| Crystal | Space group | System | Theory | Remark | ΔE_f [eV] |
|---|---|---|---|---|---|
| Ti₆N₂O | P3̄1m | neutral Ti interstitial, 27-atom cell, from the pure elements | DFT (r2SCAN) | doubtful | 5.22 |
| TaNbRu₄Co₂ | P4/mmm | neutral Ru vacancy defect, 32-atom cell, from the pure elements | DFT-PBEsol | - | 2.40 |
| Na4TiO4 | P-1 | neutral O vacancy (site 4 of 4), 36-atom cell, from the pure elements | DFT-PBEsol | - | 5.49 |
| TaVAl | Imma | neutral V-on-Ta antisite, 36-atom cell, from the pure elements | DFT-PBEsol | - | 0.78 |
| Hf₄MoPd₃ | P4/mmm | neutral Hf vacancy defect (8-fold site), 32-atom cell, from the pure elements | PET-MAD-S 1.6 (machine-learned potential) | - | 1.27 |
| InGa₄AsSb₄ | Cm | neutral Ga vacancy defect (next to 1 As and 3 Sb), 30-atom cell, from the pure elements | DFT (r2SCAN) | doubtful | 2.61 |
| Ta₆AlGe | Pm3̄ | neutral C interstitial defect, 32-atom cell, from the pure elements | PET-OMat-S (machine-learned potential) | - | 0.86 |
| Li2CdGe | Fm-3m | neutral Ge vacancy, 32-atom cell, from the pure elements | DFT (r2SCAN) | - | 0.78 |
| In₈P₅As₂Sb | Amm2 | neutral P vacancy defect (site 1 of 2), 32-atom cell, from the pure elements | GAM | doubtful: it includes the strain energy of another functional's geometry | 1.89 |
| TiCo2Se3 | P21/m | neutral Ti vacancy, 24-atom cell, from the pure elements | rVV10 | - | 2.82 |
| cubic rubidium hexafluorotitanate | - | neutral Ti interstitial, 36-atom cell, from the pure elements | DFT-PBEsol | - | 1.43 |
| Pt₇Cu₅ | Pmm2 | neutral H interstitial defect, 36-atom cell, Cu-rich | DFT (r2SCAN) | - | 0.35 |